DFT results

According to r2SCAN+U, CuNi₂TeO₆ [#1] (at 300 K) has a frequency at 50% cumulative lattice thermal conductivity for 100 nm grains of 88 cm⁻¹ and a frequency at 90% cumulative lattice thermal conductivity for 100 nm grains of 182 cm⁻¹. At the r2SCAN level, Tl₂Zr₃OF₁₂ [#166] shows an rms thermal displacement of F atoms parallel to c at 298 K of 0.112 Å and a u_rms of F perpendicular to c at 298 K of 0.108 Å. At the r2SCAN level, Ga₂O(PO₄) [#2] shows a phonon free energy Fph(50 K) of 86 meV atom⁻¹, a phonon free energy Fph(100 K) of 84 meV atom⁻¹, a phonon free energy Fph(200 K) of 77 meV atom⁻¹, a phonon free energy Fph(298 K) of 63 meV atom⁻¹, a phonon free energy Fph(600 K) of -11 meV atom⁻¹ and a phonon free energy Fph(1000 K) of -162 meV atom⁻¹. According to r2SCAN + SOC, Ge2As2Te5 [P-3m1] (remark: The undoped crystal's own electrons and holes change the coefficient by 10 μV/K or more up to 10¹⁸ per cm³ at 300 K, up to 10¹⁹ at 600 K and up to 10²⁰ at 900 K, and the second set's often at heavier doping and lower temperature too. Those values hang on the gap, and on giving electrons and holes the same relaxation time. r2SCAN usually makes a gap too narrow. HSE06 gives these bands a gap of 0.37 eV) has an a-axis electrical conductivity per relaxation time σ/τ of the undoped material at 300 K of 0.12 ×10¹⁸ per Ω m s, an a-axis electrical conductivity per relaxation time σ/τ of the undoped material at 600 K of 2.5 ×10¹⁸ per Ω m s, an a-axis electrical conductivity per relaxation time σ/τ of the undoped material at 900 K of 8.9 ×10¹⁸ per Ω m s, an intrinsic c-axis conductivity normalised by the relaxation time τ at 300 K of 0.062 ×10¹⁸ per Ω m s, an intrinsic c-axis conductivity normalised by the relaxation time τ at 600 K of 1.2 ×10¹⁸ per Ω m s and an intrinsic c-axis conductivity normalised by the relaxation time τ at 900 K of 4.7 ×10¹⁸ per Ω m s.